First-principles data

orthorhombic Fe-Pd-Ni compound FePd$_{3}$Ni$_{4}$ [Immm] by r²SCAN => V/N 12.5 Å3/atom
tetragonal Co$_{8}$Ge (cobalt germanide) [I4/mmm] by OFR2 (remark: doubtful: it includes the strain energy of another functional's geometry) => E$_{form}$ -0.02 eV per atom
rhombohedral ordered Ta$_{0.2}$Nb$_{0.8}$C [R$\bar{3}$m], at 6 GPa by rev-vdW-DF2 => density of states within about 0.2 eV of the Fermi energy 0.375 states/eV per atom
monoclinic TiTaS$_{2}$Se$_{2}$ [C2/m] by rev-vdW-DF2 => E$_{form}$ -1.16 eV per atom
CdTaNO2 [P4mm, #99] by SevenNet-l3i5 (machine-learned potential) => E$_{form}$ -1.42 eV per atom
Cs2Te3 [Cmc21], +2% uniaxial strain along [100] by SCAN => electron effective mass m* 0.41 m_0
monoclinic C$_{2}$H$_{3}$AgClN [P2$_{1}$/m], at 3 GPa by rev-vdW-DF2 => electron effective mass m* 1.58 m_0
Cs2InH5 [P4/mmm], +2% uniaxial strain along [110] by PBEsol => hole effective mass (harmonic mean over directions) 0.670 m_0, E$_{strained}$ − E$_{unstrained}$ 0.283 meV atom⁻¹, uniaxial stress σ (positive in tension) 0.318 GPa